Relaxed structures from a DFT study of the aqueous cleavage of the Si-Ge bond of Si(GeH3)2(OH)-GeH3 (a cluster model of SiGe) by F⁻ with NH4⁺; 3 further explicit waters, its parts already together

They can include metastable forms and fragments. Learned potentials proposed many of the starting structures.

The reactants' complex (1 F, 3 Ge, 20 H, 1 N, 4 O and 1 Si atoms, singlet), relaxed in B3LYP-D4 in a continuum of water:
30
pbc="F F F"
O 1.239 0.034 -0.289
Si 0.299 -0.614 -1.5
Ge -0.205 -2.874 -0.888
Ge -1.76 0.585 -1.784
Ge 1.486 -0.594 -3.585
F 0.999 2.404 0.442
N -1.334 2.174 1.65
O 2.033 1.733 2.836
O -1.505 -0.585 2.26
O 1.213 -0.962 2.221
H 1.151 1.023 -0.047
H -0.815 -3.629 -2.088
H 1.066 -3.63 -0.444
H -1.221 -2.935 0.274
H -1.521 2.097 -1.987
H -2.503 0.051 -3.028
H -2.696 0.417 -0.567
H 2.81 -1.385 -3.489
H 1.832 0.847 -4.023
H 0.633 -1.235 -4.702
H -0.416 2.318 1.134
H -2.117 2.479 1.064
H -1.335 2.723 2.515
H -1.447 1.158 1.879
H 1.703 2.049 1.961
H 1.847 0.775 2.809
H -1.848 -1.073 1.495
H -0.548 -0.826 2.298
H 1.654 -1.82 2.314
H 1.308 -0.707 1.268

The products' complex (1 F, 3 Ge, 20 H, 1 N, 4 O and 1 Si atoms, singlet), relaxed in B3LYP-D4 in a continuum of water:
30
pbc="F F F"
O -0.148 1.22 0.457
Si 1.357 1.485 0.001
Ge 2.977 0.595 1.541
Ge 1.786 0.819 -2.275
Ge 0.343 -2.836 -0.989
F 1.655 3.114 0.007
N -2.07 0.173 -1.078
O -2.758 -1.791 0.878
O -0.825 -0.525 2.344
O -1.793 3.109 1.43
H -0.396 -2.175 -2.164
H 4.419 0.998 1.154
H 2.931 -0.948 1.582
H 2.727 1.102 2.981
H 2.345 -0.618 -2.348
H 0.495 0.851 -3.127
H 2.817 1.743 -2.965
H 1.595 -3.561 -1.514
H -0.592 -3.856 -0.311
H 0.755 -1.764 0.028
H -2.814 0.845 -1.286
H -1.704 -0.209 -1.956
H -1.281 0.642 -0.528
H -2.443 -0.603 -0.489
H -2.415 -2.669 0.651
H -2.074 -1.398 1.479
H -1.166 -0.016 3.094
H -0.538 0.159 1.671
H -1.162 2.438 1.053
H -2.024 3.676 0.68

An intermediate (1 F, 3 Ge, 20 H, 1 N, 4 O and 1 Si atoms, singlet), relaxed in B3LYP-D4 in a continuum of water:
30
pbc="F F F"
O 0.673 -0.121 -1.218
Si 0.682 1.071 -0.007
Ge 1.54 3.282 -0.407
Ge 2.986 0.208 0.633
Ge -0.162 0.592 2.199
F -0.963 1.611 -0.545
N 0.329 -2.656 -0.086
O -2.991 -0.102 -0.673
O -2.273 -2.247 0.883
O -1.453 -0.654 -2.911
H -0.106 -0.156 -1.826
H 2.485 3.718 0.741
H 2.405 3.308 -1.694
H 0.49 4.413 -0.571
H 3.642 0.804 1.923
H 4.111 0.411 -0.44
H 3.061 -1.335 0.9
H 0.119 -0.874 2.618
H -1.679 0.825 2.428
H 0.579 1.466 3.244
H 0.564 -1.763 -0.582
H 1 -2.802 0.676
H -0.642 -2.569 0.305
H 0.379 -3.447 -0.736
H -3.869 0.303 -0.609
H -2.339 0.624 -0.53
H -2.582 -1.459 0.372
H -2.199 -1.935 1.798
H -2.175 -0.502 -2.262
H -1.614 -0.014 -3.621

An intermediate (1 F, 3 Ge, 20 H, 1 N, 4 O and 1 Si atoms, singlet), relaxed in B3LYP-D4 in a continuum of water:
30
pbc="F F F"
O 1.316 -0.604 0.84
Si 2.251 0.481 0.034
Ge 2.485 2.415 1.425
Ge 1.492 0.924 -2.2
Ge 0.057 -3.189 -0.671
F 3.747 -0.182 -0.12
N -2.147 -0.066 -1.248
O -1.437 2.13 0.36
O -2.696 -1.596 1.068
O -0.897 0.179 2.241
H 0.978 -1.44 0.349
H 3.664 3.28 0.935
H 2.747 2.006 2.889
H 1.205 3.27 1.374
H 2.674 1.374 -3.083
H 0.838 -0.317 -2.84
H 0.45 2.059 -2.174
H 0.672 -4.596 -1.102
H -0.706 -2.92 -2.048
H -1.221 -3.818 0.069
H -1.833 0.83 -0.805
H -2.928 0.108 -1.887
H -1.372 -0.493 -1.766
H -2.443 -0.71 -0.476
H -1.225 1.554 1.131
H -0.612 2.602 0.168
H -2.201 -2.415 0.887
H -2.081 -1.042 1.603
H -0.039 -0.121 1.855
H -0.739 0.296 3.19
